Simulation summary

Formula  Symmetry  Case  Method  Remark  Result  expt.
(10-10) CdGa$_2$HfO$_6$ surface  P-3m1, no. 164  thickness t = 5.9 Å  HSEsol  -  EA 3.72 eV  -
La$_3$Rh$_2$C$_2$N$_3$  I4/mmm, no. 139  -  r²SCAN+SOC  -  near-Fermi-level density of states (DOS, window half-width ≈ 0.4 eV) 0.264 states/eV per atom  -
(100) Zr$_4$Ag$_3$ surface  I4/mmm, no. 139  thickness t = 8.4 Å  HSE  doubtful: it includes the strain energy of another functional's geometry  surface energy σ 1.75 J m⁻²  -
(010) Na$_3$SbCo$_2$O$_6$ surface  C2/m, no. 12  thickness t = 13.6 Å  GGA-PBEsol  -  magnetic moment per atom 0.50 Bohr magnetons per atom  -
FeRhNi$_6$  P-6m2, no. 187  neutral Rh-on-Ni antisite (Rh$_{Ni}$) (site 2 of 2), 24-atom host supercell, chemical potentials taken from the elemental phases  HSE  doubtful: it includes the strain energy of another functional's geometry  defect formation energy -0.36 eV  -
CoAuSn$_4$  P4/mmm, no. 123  -  MACE-MPA-0 (machine-learned potential)  -  G$_H$ 22.19 GPa; modulus of elasticity (Hill average) 60.78 GPa; stiffness matrix element C11 107.8 GPa; stiffness matrix element C12 63.01 GPa; stiffness matrix element C13 56.97 GPa; stiffness matrix element C33 131.7 GPa  -
stannite CZGeS  -  As-on-Ge substitution (As$_{Ge}$), site fraction 1/5  HSE  -  computed largest spacing between adjacent energy levels near the Fermi level 0.603 eV; computed energy gap between occupied and unoccupied states 0.601 eV; total spin magnetic moment of the cell 1 μB; largest local magnetic moment (spin contribution) 0.137 μB  undoped Cu2ZnGeS4 (stannite, I-42m): band gap 2.25 eV (300 K, direct)
Al$_3$AsP$_2$  Cc, no. 9  -  GFN1-xTB (tight binding)  -  V/N 21.4 Å^3/atom  -
TiMoSi$_2$C$_4$  P3m1, no. 156  -  HSE  -  near-Fermi-level density of states (DOS, window half-width ≈ 0.4 eV) 0.212 states/eV per atom  -
NiAs-type scandium monotelluride  -  Hf-on-Sc substitution (Hf$_{Sc}$), site fraction 1/24  DFT-LDA  -  near-Fermi-level density of states (DOS, window half-width ≈ 0.4 eV) 0.847 states/eV per atom  -
Ru4IrNi2  P3m1  Pt substituting for Ru (site 5 of 8), 12.5% Pt  GGA-PBEsol  -  near-Fermi-level density of states (DOS, window half-width ≈ 0.4 eV) 1.223 states/eV per atom  -
(100) AgGa$_2$AsSe$_2$ surface  I-4m2, no. 119  thickness t = 4.0 Å  r²SCAN+D4  -  surface energy σ 0.51 J m⁻²  -